At the r²SCAN with spin–orbit coupling level, Ga7BN8 in Cm, No. 8 shows a valence-band spin splitting Δ_v of 0.00 meV and a CB spin splitting of 0.00 meV.
At the r²SCAN with spin–orbit coupling level, C23H27N3O3S in P1 shows a valence-band spin splitting Δ_v of 0.00 meV and a CB spin splitting of 0.00 meV.
At the r²SCAN with spin–orbit coupling level, (Br3)(AsF6) in P-1 shows a valence-band spin splitting Δ_v of 0.00 meV, a valence-band spin-splitting constant of 0.00 eV Å, a CB spin splitting of 0.00 meV and a k-linear conduction-band spin-splitting coefficient of 0.00 eV Å.
At the r²SCAN with spin–orbit coupling level, CdO in P6_3/m, No. 176 shows a valence-band spin splitting Δ_v of 0.00 meV, a valence-band spin-splitting constant of 0.00 eV Å, a CB spin splitting of 0.00 meV and a k-linear conduction-band spin-splitting coefficient of 0.00 eV Å.
At the r²SCAN with spin–orbit coupling level, CePN3 in Cmcm, No. 63 shows a valence-band spin splitting Δ_v of 0.00 meV, a valence-band spin-splitting constant of 0.00 eV Å, a CB spin splitting of 0.00 meV and a k-linear conduction-band spin-splitting coefficient of 0.00 eV Å.
At the r²SCAN with spin–orbit coupling level, K2TlAs in P21/m shows a valence-band spin splitting Δ_v of 0.00 meV, a valence-band spin-splitting constant of 0.00 eV Å, a CB spin splitting of 0.00 meV and a k-linear conduction-band spin-splitting coefficient of 0.00 eV Å.
At the r²SCAN with spin–orbit coupling level, trirutile-type MgTa2O6 shows a valence-band spin splitting Δ_v of 0.00 meV, a valence-band spin-splitting constant of 0.00 eV Å, a CB spin splitting of 0.00 meV and a k-linear conduction-band spin-splitting coefficient of 0.00 eV Å.
According to r²SCAN with spin–orbit coupling, CaB2N2H10 in C2, No. 5 has a valence-band spin splitting Δ_v of 0.00 meV and a CB spin splitting of 0.00 meV.
At the r²SCAN with spin–orbit coupling level, NaLa2GaS5 in Cmc2_1, No. 36 shows a valence-band spin splitting Δ_v of 0.00 meV and a CB spin splitting of 0.00 meV.
According to r²SCAN with spin–orbit coupling, GaTa(PO4)2(SO4) in Cc has a valence-band spin splitting Δ_v of 0.00 meV, a CB spin splitting of 11 meV and a k-linear conduction-band spin-splitting coefficient of 0.12 eV Å.
According to r²SCAN with spin–orbit coupling, NaPbF5 in C2/c, No. 15 has a valence-band spin splitting Δ_v of 0.00 meV, a valence-band spin-splitting constant of 0.00 eV Å, a CB spin splitting of 0.00 meV and a k-linear conduction-band spin-splitting coefficient of 0.00 eV Å.
At the r²SCAN with spin–orbit coupling level, Rb5CuAs2 in P6_3/mmc, No. 194 shows a valence-band spin splitting Δ_v of 0.00 meV, a valence-band spin-splitting constant of 0.00 eV Å, a CB spin splitting of 0.00 meV and a k-linear conduction-band spin-splitting coefficient of 0.00 eV Å.
According to r²SCAN with spin–orbit coupling, ordered Rb1.5Na0.5ZnH4 in P-3m1, No. 164 has a valence-band spin splitting Δ_v of 0.00 meV, a valence-band spin-splitting constant of 0.00 eV Å, a CB spin splitting of 0.00 meV and a k-linear conduction-band spin-splitting coefficient of 0.00 eV Å.
At the r²SCAN with spin–orbit coupling level, Li10Zn3Ge4O16 in P1, No. 1 shows a valence-band spin splitting Δ_v of 0.00 meV and a CB spin splitting of 0.00 meV.
According to r²SCAN with spin–orbit coupling, NaAgHfF6 in P-31c, No. 163 has a valence-band spin splitting Δ_v of 0.00 meV, a valence-band spin-splitting constant of 0.00 eV Å, a CB spin splitting of 0.00 meV and a k-linear conduction-band spin-splitting coefficient of 0.00 eV Å.
According to r²SCAN with spin–orbit coupling, C5H4N2O2 in Pnma, No. 62 has a valence-band spin splitting Δ_v of 0.00 meV, a valence-band spin-splitting constant of 0.00 eV Å, a CB spin splitting of 0.00 meV and a k-linear conduction-band spin-splitting coefficient of 0.00 eV Å.
At the r²SCAN with spin–orbit coupling level, Ba3TaN3Cl2 in P63cm shows a valence-band spin splitting Δ_v of 0.00 meV, a valence-band spin-splitting constant of 0.07 eV Å and a CB spin splitting of 0.00 meV.
According to r²SCAN with spin–orbit coupling, BaSiSe3 in C2/m, No. 12 has a valence-band spin splitting Δ_v of 0.00 meV, a valence-band spin-splitting constant of 0.00 eV Å, a CB spin splitting of 0.00 meV and a k-linear conduction-band spin-splitting coefficient of 0.00 eV Å.
According to r²SCAN with spin–orbit coupling, SrLaCuTe2S in Cmcm, No. 63 has a valence-band spin splitting Δ_v of 0.00 meV, a valence-band spin-splitting constant of 0.00 eV Å, a CB spin splitting of 0.00 meV and a k-linear conduction-band spin-splitting coefficient of 0.00 eV Å.
According to r²SCAN with spin–orbit coupling, BaSnF4 in Amm2 has a valence-band spin splitting Δ_v of 0.00 meV, a CB spin splitting of 0.00 meV and a k-linear conduction-band spin-splitting coefficient of 0.11 eV Å.
At the r²SCAN with spin–orbit coupling level, Na2InSbSe4 in P2/m, No. 10 shows a valence-band spin splitting Δ_v of 0.00 meV, a valence-band spin-splitting constant of 0.00 eV Å, a CB spin splitting of 0.00 meV and a k-linear conduction-band spin-splitting coefficient of 0.00 eV Å.
According to r²SCAN with spin–orbit coupling, Na5ICl4 in I4/m has a valence-band spin splitting Δ_v of 0.00 meV, a valence-band spin-splitting constant of 0.00 eV Å, a CB spin splitting of 0.00 meV and a k-linear conduction-band spin-splitting coefficient of 0.00 eV Å.
According to r²SCAN with spin–orbit coupling, Ce2CdN2Se2 in P4_2/nmc, No. 137 has a valence-band spin splitting Δ_v of 0.00 meV, a valence-band spin-splitting constant of 0.00 eV Å, a CB spin splitting of 0.00 meV and a k-linear conduction-band spin-splitting coefficient of 0.00 eV Å.
At the r²SCAN with spin–orbit coupling level, Li2BiPaO6 in R-3, No. 148 shows a valence-band spin splitting Δ_v of 0.00 meV, a valence-band spin-splitting constant of 0.00 eV Å, a CB spin splitting of 0.00 meV and a k-linear conduction-band spin-splitting coefficient of 0.00 eV Å.